Crystal & System & Theory & Remark & Result \\
\hline
N$_2$H$_4$* → 2 NH$_2$* on acac-precovered Ir(111) (1.9 acac/nm²) & 1.61 nm² cell, acac: acetylacetonate & RPBE//rev-vdW-DF2 & - & reaction barrier measured from the adsorbed reactant 0.32 eV; reverse reaction barrier with respect to separately adsorbed products 1.23 eV \\
the reaction Rh(hfac)(CO)2* → Rh(CO)2* + hfac* on Rh(111) precovered with 4.5 C2H5 per nm² & 1.57 nm² cell, hfac: hexafluoroacetylacetonate & rev-vdW-DF2 & this method missed its lab check on clean surfaces' barriers & reaction barrier measured from the adsorbed reactant 1.95 eV; transition-state energy referenced to the vapour-phase reactant -0.35 eV; ΔE$_{TS}$ relative to the clean surface (gas-phase reference for both) 2.17 eV \\
SiHCl$_3$* dissociating to SiCl$_3$* + H* on Co/Si-terminated CoSi(100) at 3.2 Me-amd/nm² & 1.56 nm² cell, Me-amd: N,N'-dimethylacetamidinate & RPBE//rev-vdW-DF2 & the layer has a lower arrangement that the search missed; a lower path may have been missed; the saddle is mainly another motion than the bond's breaking & reaction barrier measured from the adsorbed reactant 2.09 eV; transition-state energy referenced to the vapour-phase reactant 2.14 eV \\
AlH$_3$Cl(ads) → AlH$_3$(ads) + Cl(ads) on Al/Cu-terminated η2-CuAl(001) in the b < c < a axis setting & - & RPBE//rev-vdW-DF2 & an earlier saddle may be higher & reaction barrier measured from the adsorbed reactant 0.46 eV \\